Computed values

monoclinic CdAl7 [P2/m] | DFT-PBEsol | average DOS within approximately ±0.4 eV of the Fermi level: 0.412 states/eV per atom
rhombohedral caesium dichloroiodide (11-20) [R-3m], thickness t = 6.0 Å | HSE06@PBE | electron affinity: 3.3 eV
W2Si3Ge [Amm2], (010) surface, 6.9 Å film | DFT (LDA) | electron work function: 4.6 eV
galena (lead(II) sulfide), (001) surface plane, thickness t = 12.0 Å | DFT-PBE | surface energy: 0.1 J/m2
rhombohedral GaAl3O6 [R3], Sn_Ga, sublattice concentration 1/4 | MACE-MPA-0 (machine-learned potential) | substitution energy E_sub: 2.3 eV
trigonal SrZn2Sb2 (11-20) [P-3m1], thickness t = 6.8 Å | DFT-PBEsol | ionization energy: 3.9 eV
cubic selenium [Pm-3m] | LAK | average DOS within approximately ±0.4 eV of the Fermi level: 0.512 states/eV per atom
cubic Na2PtH6 (110) [Fm-3m], thickness t = 10.2 Å | HSE06@PBE | theoretical E_gap: 4.7 eV
FeOCl-type hafnium nitride chloride, sheet, thickness of 2 layers | optB88-vdW | CBM effective mass: 0.37 m₀
tetragonal Pd4SiGe3 [I4mm] | DFT-r2SCAN | volume per atom: 15 Å³/atom
rhombohedral Li9PN2 [R-3m] | DFT-PBEsol | mass per unit volume: 1.247 g/cc | mean nearest-neighbour distance: 1.995 Å | unit-cell edge length a: 6.728 Å | c-axis length: 12.38 Å | average bond length from N to its 8 closest atoms: 2.125 Å | average bond length from P to its 8 closest atoms: 2.349 Å
monoclinic Bi2Sb2SeTe5 [Pm], sheet, 1 monolayer | DFT (LDA) (remark: doubtful: it includes the strain energy of another functional's geometry) | formation energy per atom: -0.1 eV per atom